First-principles data

With PBEsol, we obtain for dicalcium stannate in Pbam, no. 55 (+3.6% [100]/[010] shear strain) a theoretical direct gap E_g,dir of 2.833 eV. Experimentally, unstrained Ca2SnO4 (Pbam) has a band gap of 5.05 eV.